Q: What does PBEsol give for NiAs-type SnIr (biaxial ε∥ = +0.75%, (11-20) plane)?
A: The average DOS within approximately ±0.2 eV of the Fermi level is 0.388 states/eV per atom, the average electron speed at the Fermi level is 7.867 10⁵ m/s, the ΔE vs. the undeformed cell is 1.400 meV atom⁻¹ and the average in-plane stress (tensile positive) is 1.632 GPa.

Task: estimate the LDA result for Pd3Pt [Cmmm].
Answer: average DOS within approximately ±0.2 eV of the Fermi level 1.992 states/eV per atom and average electron speed at the Fermi level 2.741 10⁵ m/s

Task: estimate the HSE03 result for Co4Sc5Ge [P4/mmm].
Answer: average DOS within approximately ±0.2 eV of the Fermi level 0.336 states/eV per atom, degree of spin polarisation around EF -2.68 % and largest on-site spin moment 1.659 μ_B

Task: estimate the r2SCAN result for MnP-type NiSi [Pnma] (+2.25% shear strain between [001] and [010]).
Answer: average DOS within approximately ±0.2 eV of the Fermi level 0.266 states/eV per atom, ΔE vs. the undeformed cell 2.268 meV atom⁻¹ and τ 2.680 GPa